Simulation summary

[rev-vdW-DF2//r2SCAN+rVV10] Ta(110) (clean surface), reaction Hf(NMe2)4 → C8H23HfN4* + H* (by C-H scission; Hf(NMe2)4 = tetrakis(dimethylamido)hafnium), lateral cell area: 1.23 nm² (remark: r2SCAN+rVV10 missed its lab check on barriers): ΔE‡ (from the adsorbed state) = 0.41 eV, energy of the transition state with respect to the separated reactants = -2.45 eV
[transition-state theory on optB88-vdW//r2SCAN+rVV10] Mo(110) (clean surface), reaction Mo(CO)6 → Mo(CO)5* + CO* at a full inhibitor layer of butanethiol (bound by BuSH → C4H9S* + ½ H2; 5.9 per nm²), 10 Pa gas pressure, 1.54 nm² cell (remark: not checked against measurements; a higher saddle may lie on the way; from a constrained structure, not a true saddle; other bonds change too; the inhibitors move aside, over an unknown barrier; the top is only an upper limit; the top may be a constrained point on the way into the layer; with estimated vibrations): lg(r_net / s⁻¹) per site, competing pathways excluded, T = 150 °C = -25.4, lg(r_net / s⁻¹) per site, competing pathways excluded, T = 250 °C = -21.0, lg(r_net / s⁻¹) per site, competing pathways excluded, T = 350 °C = -17.9
[transition-state theory on HSE06-D3(BJ)//r2SCAN+rVV10] AlN(0001), with NH2 on three in four of the top Al atoms and NH3 on the rest, carrying the product of N-H* + Ru(acac)3 → N-Ru(acac)2* + Hacac, reaction Ru(acac)2* + H2 → RuH(acac)* + Hacac, 10 Pa gas pressure, 1.00 nm² cell (remark: not checked against measurements; a lower path may exist; the polar slab has an unscreened field; the precursor's own reaction is doubtful): lg(r_net / s⁻¹) per site, competing pathways excluded, T = 150 °C = -9.2, lg(r_net / s⁻¹) per site, competing pathways excluded, T = 250 °C = -7.0, lg(r_net / s⁻¹) per site, competing pathways excluded, T = 350 °C = -5.5, lg(r_net / s⁻¹) per site, competing pathways excluded, T = 450 °C = -4.5
[rev-vdW-DF2//r2SCAN+rVV10] Co(0001) (clean surface), reaction Ru(tmm)(CO)3 → Ru(tmm)(CO)3* (between the inhibitors; Ru(tmm)(CO)3 = tricarbonyl(trimethylenemethane)ruthenium) at a full inhibitor layer of trimethoxy(propyl)silane (bound by Si(nPr)(OMe)3 → SiC6H15O3* + ½ H2; 1.4 per nm²), lateral cell area: 1.47 nm² (remark: not checked against measurements): reaction energy from the separated reactants to the adsorbed products = -2.17 eV
[r2SCAN+rVV10] a-Si3N4 with 4.3 NH2/nm² and 4.3 NH/nm², reaction [C2H5S2]* + Ru(tmm)(CO)3 → [C2H5S2]Ru(tmm)(CO)2* + CO (Ru(tmm)(CO)3 = tricarbonyl(trimethylenemethane)ruthenium) at a full inhibitor layer of 1,2-ethanedithiol (bound by ethanedithiol + NH2* → C2H5S2* + NH3; 3.4 per nm²), lateral cell area: 1.16 nm² (remark: an unconfirmed saddle; one patch of a glass that a learned potential made; the reference layer relaxed to a lower form; the slab has a lower form): Bader partial charge on the reacting S atom in the transition-state structure = 0.01 e, Bader partial charge on the reacting Ru atom in the transition-state structure = 0.84 e, Bader partial charge on the reacting C atom in the transition-state structure = 1.12 e
[transition-state theory on r2SCAN+rVV10] hydroxylated SiO2(101) in the α-cristobalite phase with 4.9 single (Q³) silanol sites per nm², reaction O-H* + MoCl5 → O-MoCl4* + HCl at a full inhibitor layer of (dimethylamino)trimethylsilane (bound by SiMe3(NMe2) + H* → SiC3H9* + C2H7N; 2.5 per nm²), less one molecule per cell,, 10 Pa gas pressure, 1.63 nm² cell (remark: not checked against measurements; an unconfirmed saddle; with estimated vibrations): Arrhenius activation energy for reaction from the adsorbed state (400 °C) = 0.38 eV, lg(A/s⁻¹) for the forward reaction of the adsorbed reactant, T = 400 °C = 10.7, lg(k/s⁻¹) for the reaction starting from the adsorbed state, 400 °C = 7.9, log10 of the rate constant of the reverse reaction in s⁻¹ at 400 °C = 10.4, log10 of the reaction probability at 400 °C = -4.0
[optB88-vdW//r2SCAN+rVV10] Ru(0001) (clean surface), reaction [C4H9S]* + TiBr4 → Br* + [C4H9S]TiBr3 at a full inhibitor layer of butanethiol (bound by BuSH → C4H9S* + ½ H2; 5.7 per nm²), lateral cell area: 1.57 nm² (remark: not checked against measurements): overall reaction energy, separated reactants to separated products = 1.43 eV
[r2SCAN+rVV10] Cu(111) (clean surface), reaction [C3H2N2]H* + HfCl4 → [C3H2N2]HfCl3* + HCl at a full inhibitor layer of imidazole (bound by imidazole → C3H3N2* + ½ H2; 6.1 per nm²), lateral cell area: 1.48 nm²: Bader partial charge on the reacting N atom in the transition-state structure = -1.26 e, Bader partial charge on the reacting H atom in the transition-state structure = 0.39 e, Bader partial charge on the reacting Hf atom in the transition-state structure = 2.40 e, Bader partial charge on the reacting Cl atom in the transition-state structure = -0.39 e
[transition-state theory on r2SCAN+rVV10] Si0.5Ge0.5(100)-(2×1), with one Cl on each dimer atom, reaction Cl* + Si3H8 → H* + SiH(SiH3)2Cl, 1.22 nm² cell, gas at 10 Pa (remark: this method missed its lab check on sticking probabilities; one random arrangement of the alloy): lg(r_net / s⁻¹) per site, competing pathways excluded, T = 150 °C = -15.2, lg(r_net / s⁻¹) per site, competing pathways excluded, T = 250 °C = -12.5, lg(r_net / s⁻¹) per site, competing pathways excluded, T = 350 °C = -10.7, lg(r_net / s⁻¹) per site, competing pathways excluded, T = 450 °C = -9.3
[transition-state theory on r2SCAN+rVV10] Pt(111) (clean surface), reaction Ru(acac)3 → Ru(acac)2* + acac* (Ru(acac)3 = tris(acetylacetonato)ruthenium), 10 Pa gas pressure, 1.67 nm² cell (remark: this method missed its lab check on sticking probabilities; a higher saddle may lie on the way; a structure isn't fully relaxed; its electronic state is in doubt; the saddle may be that of another motion): log10 of the rate constant of the reverse reaction in s⁻¹ at 250 °C = 5.5
[r2SCAN+rVV10] bare TaN(100) (cubic, distorted), reaction Ru(dmbd)(CO)3 → Ru(dmbd)(CO)2* + CO* (Ru(dmbd)(CO)3 = tricarbonyl(2,3-dimethylbutadiene)ruthenium), lateral cell area: 1.54 nm² (remark: a structure isn't fully relaxed; an unconfirmed saddle; the ideal slab's distortion is peculiar to this cell): Ru–C separation at the saddle point for the bond that breaks = 2.50 Å, minimum possible magnitude of the transition state's imaginary frequency = 21 cm-1
[HSE06-D3(BJ)//r2SCAN+rVV10] bare amorphous HfO2, (1-ethyl-1,4-cyclohexadiene)(ethylbenzene)ruthenium adsorbed, 1.19 nm² cell (remark: not checked against measurements; one patch of a glass that a learned potential made): energy change on adsorption of the intact molecule (negative if bound) = -1.97 eV